{"formula": "monoclinic InAl2Se3", "sg": "C2/m", "xc": "rev-vdW-DF2", "enthalpy of formation [eV per atom]": -0.6}
{"formula": "monoclinic Sr2GaTe4", "sg": "P21/m", "xc": "TM", "remark": "doubtful: it includes the strain energy of another functional's geometry", "enthalpy of formation [eV per atom]": -1.1}
{"formula": "Sb3As5Se12", "sg": "Pm", "xc": "SOGGA", "remark": "doubtful: it includes the strain energy of another functional's geometry", "enthalpy of formation [eV per atom]": -0.1}
{"formula": "hexagonal antiperovskite NaBa3N", "xc": "PET-OMat-S (machine-learned potential)", "enthalpy of formation [eV per atom]": -0.3}
{"formula": "CdNb2O6", "sg": "C2/m", "xc": "DFT (LDA)", "remark": "doubtful: it includes the strain energy of another functional's geometry", "enthalpy of formation [eV per atom]": -2.7}
{"formula": "tetragonal La5RuTe4", "sg": "I4/m", "xc": "r²SCAN+SOC", "remark": "doubtful: it includes the strain energy of another functional's geometry", "enthalpy of formation [eV per atom]": -1.5}
{"formula": "tetragonal Ba3PbCu4Te8", "sg": "I4mm", "xc": "hybrid DFT (HSE06)", "remark": "doubtful: it includes the strain energy of another functional's geometry", "enthalpy of formation [eV per atom]": -0.9}
{"formula": "hexagonal ZrCu3", "sg": "P63/mmc", "xc": "r²SCAN+SOC", "enthalpy of formation [eV per atom]": -0.1}
{"formula": "hexagonal BaCaAs2", "sg": "P-62m", "xc": "DFT-PBEsol", "enthalpy of formation [eV per atom]": -1.1}
{"formula": "tetragonal Zr2Ni2Sn", "sg": "P42/mnm", "xc": "DFT-PBEsol", "enthalpy of formation [eV per atom]": -0.6}
{"formula": "monoclinic Cd3HgSeTe3", "sg": "Cm", "xc": "DFT (r2SCAN)", "enthalpy of formation [eV per atom]": -0.5}
{"formula": "monoclinic TaW2S6", "sg": "Cm", "xc": "rVV10", "enthalpy of formation [eV per atom]": -1.0}
{"formula": "orthorhombic Cd2HgSSe2", "sg": "Cmc21", "xc": "MS1", "remark": "doubtful: it includes the strain energy of another functional's geometry", "enthalpy of formation [eV per atom]": -0.5}
{"formula": "Ba4SbTe2Cl", "sg": "I4/mmm", "xc": "hybrid DFT (HSE06)", "enthalpy of formation [eV per atom]": -1.9}
{"formula": "hexagonal La3NiSn", "sg": "P63/mmc", "xc": "DFT-PBEsol", "enthalpy of formation [eV per atom]": -0.5}
{"formula": "monoclinic Mg5HfAu6", "sg": "C2/m", "xc": "DFT (LDA)", "remark": "doubtful: it includes the strain energy of another functional's geometry", "enthalpy of formation [eV per atom]": -0.6}
{"formula": "Mg4La2PtAg", "sg": "Amm2", "xc": "PET-OMat-S (machine-learned potential)", "enthalpy of formation [eV per atom]": -0.5}
{"formula": "MgBe2Se3", "sg": "Cc", "xc": "DFT-PBEsol", "enthalpy of formation [eV per atom]": -0.9}
{"formula": "orthorhombic Cr3Pt5", "sg": "Cmmm", "xc": "DFT (r2SCAN)", "enthalpy of formation [eV per atom]": -0.3}
{"formula": "hexagonal CsZnAs", "sg": "P-6m2", "xc": "PBEsol+D3", "remark": "doubtful: it includes the strain energy of another functional's geometry", "enthalpy of formation [eV per atom]": -0.4}
{"formula": "trigonal Sr2LaFe3O9", "sg": "P-3m1", "xc": "DFT (r2SCAN)", "enthalpy of formation [eV per atom]": -2.5}
{"formula": "USeTe", "sg": "Pnma", "xc": "PET-OMat-S (machine-learned potential)", "enthalpy of formation [eV per atom]": -0.9}
{"formula": "orthorhombic La4Cd2Zn2SbP3O4", "sg": "Fmm2", "xc": "DFT (r2SCAN)", "remark": "doubtful: it includes the strain energy of another functional's geometry", "enthalpy of formation [eV per atom]": -2.0}
{"formula": "tetragonal Rb2TlFeO4", "sg": "I-4", "xc": "DFT-PBEsol", "remark": "not the ground state", "enthalpy of formation [eV per atom]": -1.2}
{"formula": "tetragonal LaRhGe", "sg": "I41md", "xc": "PET-OMAD-S (machine-learned potential)", "remark": "doubtful: it relaxed to a cell whose proportions differ from the given one's by over 8%", "enthalpy of formation [eV per atom]": -0.9}
{"formula": "Pt4Zn2InGa", "sg": "Amm2", "xc": "PET-OMAD-S (machine-learned potential)", "enthalpy of formation [eV per atom]": -0.5}
{"formula": "monoclinic La2AgSi2", "sg": "C2/m", "xc": "WC", "enthalpy of formation [eV per atom]": -0.6}
{"formula": "monoclinic BaSbP2", "sg": "C2/m", "xc": "hybrid DFT (HSE06)", "remark": "doubtful: it includes the strain energy of another functional's geometry", "enthalpy of formation [eV per atom]": -0.7}
{"formula": "triclinic Ag2Al2S2TeSe", "sg": "P1", "xc": "WC", "remark": "doubtful: it includes the strain energy of another functional's geometry", "enthalpy of formation [eV per atom]": -0.6}
{"formula": "hexagonal SrPd2Ga", "sg": "P63/mmc", "xc": "SOGGA", "remark": "doubtful: it includes the strain energy of another functional's geometry", "enthalpy of formation [eV per atom]": -0.6}
{"formula": "monoclinic HfZrS2Te2", "sg": "P2/m", "xc": "DFT (LDA)", "remark": "doubtful: it includes the strain energy of another functional's geometry", "enthalpy of formation [eV per atom]": -1.2}
{"formula": "tetragonal Rh2AgGa2", "sg": "P4/mbm", "xc": "PET-MAD-S 1.6 (machine-learned potential)", "enthalpy of formation [eV per atom]": -0.5}